[DFT-r2SCAN] Mg2LaPt2 (space group Fmmm): lattice constant a = 5.820 Å, lattice constant b = 5.827 Å, lattice constant c = 12.46 Å, density = 9.080 g/cm³, mean distance to the nearest neighbour = 2.803 Å, mean distance from Mg to its 8 nearest neighbours = 2.806 Å
[DFT-PBEsol] tetragonal Co8In (space group I4/mmm): formation energy = 0.1 eV per atom
[EV93] (1 0 0)-oriented orthorhombic gadolinium aluminate surface, 10.6 Å thick: largest spin moment on one atom = 6.758 μB
[DFT (LDA)] orthorhombic silver aluminum sulfide (AgAlS2) (space group Pna21), (0 1 0) surface plane, 11.8 Å thick: ionization potential = 6.3 eV